- orthorhombic Pb3SnTe4 [No. 65]: r2SCAN meta-GGA mean atomic volume 34.3 Å³/atom
- orthorhombic S3SnSr [No. 38], at 1.5 gigapascals: TPSS density of states within about 0.2 eV of the Fermi energy 0.216 states/eV per atom
- rhombohedral BiFeO3, -1.5% equibiaxial strain in (0001): HSE06 hybrid DFT total magnetic moment per atom 0.00 μ_B/atom [expt.: BiFeO3 (perovskite): saturation moment per atom = 0.01 μB (in a saturating field, 5 K, weak ferromagnetism of canted antiferromagnet, epitaxial film, SQUID magnetometry)]
- trigonal Al3B5N8 [No. 156], at 2 gigapascals: r²SCAN+D4 calculated energy gap 0.00 eV
- BN, sheet, +2.25% biaxial strain in its plane: Tersoff (force field) (remark: without LO-TO splitting) highest Γ-point phonon frequency 1529 cm^-1
- Al4TeSeS2 [P3m1], at 3 GPa: rVV10 hole conductivity effective mass (directional harmonic mean) 0.310 m₀
- rhombohedral ordered Mg0.5Zn0.5Te [No. 160]: DFT (PBEsol) ρ 4.698 g/cc, average nearest-neighbour interatomic distance 2.666 Å, lattice parameter a 4.399 Å, c-axis lattice parameter 21.82 Å, mean distance d_avg of the 4 nearest atoms from the Mg site 2.754 Å
- MgSnS2 [P-6m2]: rev-vdW-DF2 mean atomic volume 29.3 Å³/atom